1. 3C-CSi in F-43m, substitutional nitrogen impurity at the carbon site next to a substitutional boron impurity at the carbon site, 3C polytype, charge +1, spin 1/2, about Cs symmetry, nucleus: Si with 3 C at 1.89 Å and 1 B at 1.94 Å, 1.94 Å from the atom with the most spin: PBEsol on HSE06 geometries (remark: the isotropic part lacks core polarization) A_iso(²⁹Si) 12.5 MHz, ²⁹Si anisotropic hyperfine parameter b (with A∥ = a + 2b) 0.43 MHz
2. Si, substitutional selenium next to substitutional germanium, charge +1, spin 1/2, about C3v symmetry, nucleus: Si with 3 Si at 2.34 to 2.35 Å and 1 Se at 2.51 Å, 4.21 Å from the atom with the most spin, mean of 3 alike: DFT-HSE06 (remark: probably depends on the cell's size; the isotropic part lacks core polarization) A_iso(²⁹Si) -17.8 MHz, ²⁹Si anisotropic hyperfine parameter b (with A∥ = a + 2b) -11.1 MHz